Benchmark for Sn4P3 (R-3m)

Density. Measurements give 5.87 g/cm³ (As3Sn4 type, X-ray diffraction). Calculations give 5.77 g/cm³ with optB86b-vdW, 5.78 g/cm³ with r2SCAN meta-GGA, 5.635 g/cm³ with DFT (PBE), 5.72 g/cm³ with rev-vdW-DF2, 5.87 g/cm³ with r2SCAN+rVV10 and 5.96 g/cm³ with DFT (PBEsol).

Lattice constant a. In the lab it is 3.967 Å (Bi3Se4 type, XRD), 3.968 Å (As3Sn4 type, X-ray diffraction) and 3.969 Å (Bi3Se4 type, XRD). Calculations give 3.952 Å with DFT (PBEsol), 4.01 Å with DFT (PBE) and 3.995 Å with rev-vdW-DF2.

Lattice constant c. Experiment gives 35.331 Å (As3Sn4 type, X-ray diffraction), 35.344 Å (Bi3Se4 type, XRD) and 35.33 Å (hR7). Calculations give 35.75 Å with rev-vdW-DF2, 36 Å with DFT (PBE) and 35.11 Å with DFT (PBEsol).